{"formula": "Ti4CuAl3", "sg": "R3m", "case": "(11-20) surface, 4.3 Å film", "xc": "HSE03", "workfunction [eV]": 3.8}
{"formula": "Al2Ca4N(110) surface", "sg": "I41/amd", "case": "8.5 Å slab", "xc": "HSE", "workfunction [eV]": 2.8}
{"formula": "ScBi3S6", "sg": "P21/m", "xc": "GGA-PBEsol", "calculated widest DOS gap near the Fermi level E_F [eV]": 0.917, "calculated ε(lowest unoccupied) − ε(highest occupied) [eV]": 0.917}
{"formula": "Zn3RhCa2", "sg": "R-3m", "xc": "MS2", "density of states N(E) averaged over approximately E_F ± 0.4 eV [states/eV per atom]": 0.574}